Calculated properties

r²SCAN+U run on GaV3O8 in Cm finished: volume = 11.4 Å³ per atom